First-principles data

| formula | symmetry | case | functional | remark | result |
|---|---|---|---|---|---|
| the Ti-terminated rock-salt TiN(111) / fcc Al(111) junction | - | listed from the bottom up, strained by up to 3%, close-packed rows parallel | DFT-PBEsol | the same calculation in r2SCAN missed its lab check; an idealized interface | work of adhesion (between the lower TiN and the upper Al) 4.29 J/m² |
| La4RuCd | F-43m | relaxed using the r2SCAN functional | HSE06 + Boltzmann transport with a constant relaxation time | the same calculation in r2SCAN missed its lab check on Hall coefficients for a constant mean free path | ordinary weak-field Hall coefficient at 295 K (negative if electron-like) -12.5 ×10⁻¹⁰ m³/C |
| single Co adatom on free-standing monolayer h-BN containing a B monovacancy with its 3 edge atoms substituted by O | - | initial adsorption site, periodic layer of 71 atoms per supercell | HSE06+rVV10 on r²SCAN+rVV10 geometries | - | highest filled level relative to the vacuum (on the atom's side) -3.46 eV; lowest empty level relative to the vacuum (on the atom's side) -1.69 eV |
| ML GeS (structure type: SnS) | - | in a form with no polar shift, on its own relaxed lattice | DFT (LDA) | not checked against measurements | energy relative to the polar form 36.71 meV per 4-atom cell |
| B1 zirconium nitride | - | vanadium-on-Zr substitution | RPBE | not checked against measurements | relaxation volume -4.6 Å³; local moment on the solute 1.7 μB; change in the total moment from the defect 1.6 μB; slope of the formation energy with tensile biaxial strain in the (001) plane 107 meV/%; slope of the formation energy with tensile strain under uniaxial stress along [100] 44 meV/% |
| diamond cubic Si | Fd-3m | Mn on Si's site, charge +1, spin 1, about Td symmetry, nucleus: Si with 4 Si at 2.35 to 2.36 Å, 3.88 Å from the atom with the most spin, mean of 12 alike | PBEsol on HSE06 geometries | may be spin-contaminated | net spin on the atom (in its Voronoi cell) -0.009 electrons |
| β-Si3N4(0001) with 6.0 OH and 6.0 NH per nm² | - | reaction O-H* + Ru(tmm)(CO)3 → O-Ru(CO)3(tmm·H)* (Ru(tmm)(CO)3 = tricarbonyl(trimethylenemethane)ruthenium) at a full inhibitor layer of (dimethylamino)trimethylsilane (bound by SiMe3(NMe2) + H* → SiC3H9* + C2H7N; 2.0 per nm²), less one molecule per cell,, 1.50 nm² cell, gas at 10 Pa | transition-state theory on rev-vdW-DF2//r²SCAN+rVV10 | not checked against measurements; the slab has a lower form; with estimated vibrations | Arrhenius activation energy of the reaction from the adsorbed state (250 °C) 1.26 eV; log10 of the rate constant of the reaction from the adsorbed state in s⁻¹ (250 °C) 0.4; log10 of the reverse rate constant in s⁻¹ (250 °C) 2.5; log10 of the forward rate per site in s⁻¹, ignoring the reverse reaction (250 °C) -8.6 |
| Ni13In9 | C2/m | r2SCAN-optimized geometry with lattice parameters b < c < a | LAK + Boltzmann transport with a constant relaxation time | the same calculation in r2SCAN missed its lab check on Hall coefficients for a constant mean free path | ordinary weak-field Hall coefficient at 295 K (negative if electron-like) (averaged over directions) -0.393 ×10⁻¹⁰ m³/C |
| N-containing SiO2 on Si(001) | - | Si dangling bond (backed by three Si, a centre of the Pb family) near the interface, 1.0 Å into the Si from interface 1, total charge 0, reaction: Si• + H2 → Si-H + H | HISS | one path at one site in one model; the released atom ends up bonded, not free; the same calculation in HSE06 missed its lab check | forward barrier 0.40 eV; reverse barrier 0.36 eV; reaction energy (final less initial state) 0.04 eV |
| reaction (Cp)* → cyclo[CCHCHCHCH]* + H* on Si-terminated ZrSi2(021) (axes c < a < b) | - | - | harmonic transition-state theory on r²SCAN+rVV10//rev-vdW-DF2 | the same calculation in rev-vdW-DF2 missed its lab check on barriers | log10 of the forward rate constant in s⁻¹ (200 °C) 2.5; log10 of the forward rate constant in s⁻¹ (300 °C) 4.4; log10 of the forward rate constant in s⁻¹ (400 °C) 5.7; log10 of the backward rate constant in s⁻¹ (300 °C, per site at unit coverages) -0.3 |
| YZnGa | P63/mmc | r2SCAN structure | PBEsol + Boltzmann transport with a constant relaxation time | the same calculation in r2SCAN missed its lab check on Hall coefficients for a constant mean free path; a component's sign depends on the scattering that is assumed | ordinary weak-field Hall coefficient at 295 K (negative if electron-like) (field along a) 2.34 ×10⁻¹⁰ m³/C; ordinary weak-field Hall coefficient at 295 K (negative if electron-like) (field along c) 3.82 ×10⁻¹⁰ m³/C; ordinary weak-field Hall coefficient at 295 K (negative if electron-like) (averaged over directions) 2.83 ×10⁻¹⁰ m³/C |
| GeO2/Ge(110) | - | Ge atom (bonded to 1 H at 1.53 Å and 3 Ge at 2.42 to 2.44 Å; 0.9 Å into the Ge from the interface) in a stack | r²SCAN ΔSCF on HSE06 geometries | atoms' shifts narrowly missed their lab check; one small model of the interface | core-level Ge 2p binding-energy shift (relative to the mean line inside the Ge) -0.09 eV |
| the gas-phase dissociative ionization e⁻ + Ir(Me-amd)(C2H4)2 → Ir(C2H4)2 + Me-amd⁺ (rearranged) + 2 e⁻ | - | Me-amd: N,N'-dimethylacetamidinato | r²SCAN-D4//ωB97X-D3(BJ) | not checked against measurements | thermochemical threshold energy at 0 K 11.64 eV |
| amorphous HfO2 with 6.7×10¹⁴ OH/cm² | - | full inhibitor layer of 2,2,6,6-tetramethyl-3,5-heptanedione (enol) (bound by Hthd + OH* → C11H19O2* + H2O), 1.19 nm² surface unit cell, packing density 1.7 molecules/nm² | optB88-vdW//r²SCAN+rVV10 | r2SCAN+rVV10 missed its lab check on layers' densities and losses; one patch of a glass that a learned potential made | mean reaction energy per molecule -1.02 eV; reaction energy of putting back the most weakly held molecule -1.06 eV |
| CH2CH(C)O* + O* → CHCH(C)O* + OH* on Rh(211) | - | - | harmonic transition-state theory on RPBE//rev-vdW-DF2 | - | log10 of the forward rate constant in s⁻¹ (200 °C, per site at unit coverages) -4.3; log10 of the forward rate constant in s⁻¹ (300 °C, per site at unit coverages) -1.3; log10 of the forward rate constant in s⁻¹ (400 °C, per site at unit coverages) 0.9; log10 of the backward rate constant in s⁻¹ (300 °C, per site at unit coverages) 0.3 |
| a-Al2O3 with OH coverage of 7.2 nm⁻² | - | Cl atom (no bond to the surface; accepting 4 H bonds from O) of reacted SiMe2Cl2 (split into C2H6ClSi (on O) and Cl (with no bond to the surface)), coverage = 0.90/nm2 | r²SCAN on r²SCAN+rVV10 geometries | one small patch, and a learned potential made the glass; the surface is metastable, as it has a lower form; other products may be lower | Bader charge of Cl (ground state) -0.75 e; Bader charge of Cl (with the core hole, counting its charge) 0.03 e; adsorbate's gain of Bader electrons with the core hole (which overstates the charge transfer) 0.18 |
| (100) surface of β-ZrF4 | - | ligand transfer F* + AlCl2(CH3) → Cl* + AlFCl(CH3), which hands Cl to a top Zr atom (originally bonded to 6 F), lateral cell area of 1.54 nm² | HSE06-D3(BJ)//r²SCAN+rVV10 | not checked against measurements | adsorption energy before reaction (negative if bound) -1.65 eV; reaction energy (from the separated reactants to the separated products) 0.01 eV; reaction energy (from the separated reactants to the adsorbed products, before desorption) -1.80 eV; desorption energy of the gaseous product 1.81 eV |
| CuAu-ordered GaAlAs2 | - | O in an interstitial position (O_i), ordered alloy, at the chemical-potential limit that minimizes the defect formation energy, μ_O = -4.68 eV referenced to the element | r²SCAN with HSE06 band edges | a lower state may be missing; not checked against measurements | formation energy with Fermi level at valence band top (charge 0) 3.15 eV; formation energy with Fermi level at valence band top (charge -1) 5.02 eV; formation energy with Fermi level at valence band top (charge -2) 5.35 eV; formation energy with Fermi level in mid gap 3.15 eV |
| wurtzite AlN with 8.33% La on the cation sublattice, the La atoms occupying only every other basal plane | - | unstrained single-domain Al44La4N48 supercell | hybrid DFT (HSE06) | not checked against measurements | elastic constant C11 339 GPa; elastic constant C12 133 GPa; elastic constant C13 105 GPa; elastic constant C33 359 GPa; elastic constant C44 95 GPa |
| gas-phase silylation Ni(tmeda)Cl2 + Si2H6 → Ni(tmeda)(SiH3)Cl + SiH3Cl | - | tmeda: tetramethylethylenediamine | ωB97M-V//ωB97X-D3(BJ) | not checked against measurements | activation enthalpy at 298 K (from separated reactants, triplet path) 111.2 kJ/mol |
| A-type lanthanum oxide | - | O self-interstitial (O_i), charge +1, spin 1/2, about Ci symmetry, nucleus: O with 4 La at 2.38 to 2.41 Å and 1 O at 2.60 Å, 2.6 Å from the atom with the most spin, mean of 2 alike | r²SCAN on HSE06 geometries | this charge is never the stable one; in a test radical the isotropic part was over 25% off the all-electron value | isotropic ¹⁷O hyperfine coupling a -7.13 MHz; axial ¹⁷O hyperfine coupling b (A∥ = a + 2b) -7.78 MHz |
| O_i in a-In-Ga-Zn-O (In:Ga:Zn = 3:1:1) | - | O_a–O_b peroxo species when q = 0, r(O_a–Ga) = 2.08 Å, r(O_a–In) = 2.11 Å, r(O_b–In) = 2.18, 2.24, 2.43 Å | HISS | a learned potential made the glass; not checked against measurements, and a related check on crystals missed; a single hole may be bound too weakly; one site in one model; a lower form of another sort isn't counted | effective correlation energy U -0.30 eV |
| (Mg, Ti) co-doped layered hexagonal AlN with 8.33% Mg and 8.33% Ti on the cation sites, layers held flat | - | no applied stress, one SQS realization with cell contents Al40Mg4Ti4N48 | r²SCAN+rVV10 | - | volume per cation site 19.95 Å³; c/a ratio 1.252 |
| bare β-Ga2O3(010) | - | C atom (in C5H7O2; bonded to O and 2 C; one of 2 alike) of reacted acetylacetone (enol) (split into C5H7O2 (on Ga) and H (on O)), coverage 0.73 per nm² | r²SCAN ΔSCF on r²SCAN+rVV10 geometries | not checked against measurements; the surface is metastable, as it has a lower form; other products may be lower; less sure, as electrons probably drifted into a level that the hole pulls down | core-level C 1s binding-energy shift (relative to C bonded to O and 2 C in gaseous Hacac, 1.31, 1.38 and 1.49 Å from its heavy neighbours) 0.42 eV; final-state (screening) part of the C 1s shift (relative to C bonded to O and 2 C in gaseous Hacac, 1.31, 1.38 and 1.49 Å from its heavy neighbours) -1.30 eV |
| TiO2 in the rutile structure with Mg on 1 of the Ti sites and 1 O site left vacant in 8 formula units | - | lowest-energy config. found, fully strained (101) epi film on IrO2, SG P1, ideal rutile a, b, c axes | DFT-PBEsol | not checked against measurements; for one orientation of the dopants | lattice constant a 4.640 Å; lattice constant b 4.473 Å; lattice constant c 2.989 Å; volume per formula unit 31.00 Å³; largest deviation of a cell angle from 90° 1.5 degrees |
| one N atom replacing one O atom in amorphous In-Ga-Zn oxide (In:Ga:Zn atomic ratio 1:1:4) | - | O site, original bond lengths 1.82 Å (Ga), 1.89 Å (Zn), 1.92 Å (Zn) | hybrid DFT (HSE06) | a learned potential made the glass; not checked against measurements, and a related check on crystals missed; a single hole may be bound too weakly; one site in one model | effective correlation energy U 1.85 eV |
| gas-phase ion-pair formation e⁻ + MgCl(NEt2) → MgCl⁻ + NEt2⁺ (rearranged) + e⁻ | - | - | PBE0-D3(BJ)//ωB97X-D3(BJ) | not checked against measurements | thermochemical threshold energy at 0 K 6.48 eV |
| gas-phase dissociation GeMe3(OMe)⁺ → GeMe2(OMe)⁺ + CH3 | - | - | ωB97M-V//ωB97X-D3(BJ) | not checked against measurements | dissociation energy at 0 K 0.83 eV |
| silicon carbide | P63mc | Ti on Si's site at the C core of the basal 30° Shockley partial, 4H polytype, Burgers vector 1/3⟨1-100⟩, line along ⟨11-20⟩, glide plane (0001), core structure: glide set, with its core atoms paired along the line, one defect per 12.3 Å of line | HSE06 on r²SCAN geometries | the same calculation in r2SCAN missed its lab check in Si | binding energy to the dislocation (positive if they attract, Fermi level 0.46 eV above the valence band) 0.64 eV; binding energy to the dislocation (positive if they attract, Fermi level 2.39 eV above the valence band) 0.64 eV |
| amorphous In-Ga-Zn oxide (In:Ga:Zn = 4:1:1) | - | In atom (neighbours O at 2.08, 2.13, 2.19 and 2.22 Å; H at 1.80 Å; nearest metal Zn at 3.04 Å; 1.8 Å from the defect) at an O vacancy holding one H (charge +1; as H on metal; the missing O was bonded to 2 In, 1 Ga and 1 Zn; nearest metals In at 2.1 Å, Ga at 2.1 Å, In at 2.2 Å, Zn at 2.4 Å and Zn at 3.4 Å) | HSE06 ΔSCF on r²SCAN geometries | not checked against measurements; a learned potential made the glass; without the cell's charged background, about 0.2 eV higher per unit of positive charge | core-level In 3d binding-energy shift (relative to its element's mean in the defect-free film) 0.27 eV |
| bare Ru(0001) surface | - | reaction Ru(EtCp)2 → C14H17Ru* + H* (by C-H scission; Ru(EtCp)2 = bis(ethylcyclopentadienyl)ruthenium), lateral cell area: 1.01 nm² | optB88-vdW//r²SCAN+rVV10 | r2SCAN+rVV10 missed its lab check on barriers; a higher saddle may lie on the way; crowded by its periodic images | transition-state energy (relative to the separated reactants) -1.67 eV |
| HfCuGe2 | P4/nmm | r2SCAN structure | HSE06 + Boltzmann transport with a constant mean free path | the same calculation in r2SCAN missed its lab check | apparent carrier density from the size of the mean Hall coefficient at 295 K 1.49 ×10²² cm⁻³; Hall mobility at 295 K per nm of mean free path 3.06 cm²/(V s) |